Compound & Space group & System & Method & Computed band gap [eV] \\
\hline
Ga$_{2}$Se$_{2}$Te & R-3m & -0.5% (0001) biaxial strain & HSE & 0.00 \\
CoBiTe & Pmn21 & - & HSE & 0.00 \\
GaAl$_{2}$P$_{3}$ & I-4m2 & -2% (001) biaxial strain & DD-r²SCANH & 2.25 \\
Mg$_{2}$Rh & C2/c & - & HSE & 0.00 \\